DFT results

At the RPBE//rev-vdW-DF2 level, surface decomposition of SiHF* to SiF* + H* on the Si termination of TiSi2(111) in the C54 phase (remark: not checked against measurements) shows an energy change of the surface reaction, each species adsorbed on its own of 0.27 eV.
At the GGA-PBEsol level, Ag_Si at the (110) twin boundary of MnP-type NiSi (solute concentration at the boundary of 1 atom/0.68 nm²) (remark: not checked against measurements) shows a ΔE_seg for the lowest-energy segregation site, bulk NiSi substitutional reference (negative = attractive) of -0.52 eV.
According to HSE06 on r²SCAN+rVV10 geometries, Ba-substituted polar orthorhombic HfO2 with Ba on 3.12% of cation sites and 1.56% of the O sites vacant to compensate it ((111) layer under equibiaxial strain of 0%, one Hf31BaO63 special quasi-random cell, domain-wall-free switching through Pbcm with oxygen displaced across the cation layers) (remark: not checked against measurements) has a transition-state energy for polarization switching, relative to the initial polar state of 183.0 meV per formula unit.
At the r²SCAN level, an O atom (bonded to 4 In; to 3 In without the defect; 2.40 Å from the defect) at an O vacancy holding one H (charge +1; as H on metal; the missing O was bonded to 2 In and 1 Zn; nearest metals In at 1.9 Å, In at 2.0 Å, In at 3.2 Å, Zn at 3.4 Å and In at 3.4 Å) in amorphous InGaZnO4 of low density (5.53 g/cm³) (remark: such values missed their lab check; a learned potential made the glass; includes a lasting rearrangement of the glass) shows a ¹⁷O C_Q of -2.46 MHz and an asymmetry parameter η of the electric field gradient tensor of 0.32.
At the HSE06 at r²SCAN's lattice level, the Ge_Si-O_N associate in β-silicon nitride (q = -1, point group Cs) shows a ⟨d(O–Si)⟩ over 2 Si neighbors of the defect O of 1.634 angstrom.
At the GGA-PBEsol level, wurtzite GaN alloyed with Mg and Zr at 16.7% and 16.7% of the cation sites, respectively (single-domain, fully relaxed Ga32Mg8Zr8N48 supercell, one special quasi-random structure) (remark: not checked against measurements) shows a piezoelectric stress coefficient e33 of 1.79 C/m², a piezoelectric stress coefficient e31 of -0.51 C/m², a piezoelectric stress coefficient e15 of -0.29 C/m² and an effective piezoelectric stress coefficient e31,f of a clamped film of -1.35 C/m².
According to PBE0-D3(BJ)/SMD//B3LYP-D4, the wet chemical oxidation of the In-Sb bond in InSb (cluster model In(OH)2(H2O)-SbH2) by aqueous H2O2 (1 M etchant, +3 explicit H2O, multi-step oxidation) (remark: this method missed its lab check; includes the metal's uptake of water; the metal may hold too few waters) has a reactant-complex free energy at 25 °C, referenced to the free reactants of -15.5 kJ/mol, a free energy of TS1 with respect to the isolated reactants at 25 °C (In–O formation with 2 H transfers) of 12.9 kJ/mol, a G_rel of the intermediate after coordination of a new non-water ligand to the metal and before bond cleavage (25 °C, reference: separated reactants) of -9.6 kJ/mol, a ΔG(TS2) vs. separated reactants (Sb–O forming, In–Sb and O–O breaking, H transfer, 25 °C) of 87.6 kJ/mol and a ΔG of the product complex vs. separated reactants (25 °C) of -277.9 kJ/mol.
According to r²SCAN, an O atom (bonded to 2 In and 1 Zn; to 3 In and 1 Zn without the defect; 3.77 Å from the defect) at interstitial H (charge -1; as H on metal; nearest metals Zn at 1.6 Å, Zn at 1.8 Å, In at 2.6 Å, In at 2.8 Å and Zn at 3.2 Å) in amorphous In-Zn oxide (In:Zn = 1:1) (remark: not checked against measurements; a learned potential made the glass; usually not the lowest form at this charge; includes a lasting rearrangement of the glass; without the cell's charged background, about 0.2 eV higher per unit of positive charge; with the core hole its sign may differ) has an initial-state chemical shift of the O 1s binding energy from its mean in the defect-free film of -0.31 eV and an initial-state ΔBE(O 1s) vs. the same atom without the defect of -0.17 eV.